Computed values

crystal; symmetry; case; theory; remark; result
Mn2Pd3; I4/mmm; -; MACE-MPA-0 (machine-learned potential); not the ground state; volume per atom 15.3 A^3/atom
L12 Pt3In; Pm-3m; (111) surface, 11.5 Å film; r2SCAN+D3(BJ)+SOC; -; work function Φ 4.92 eV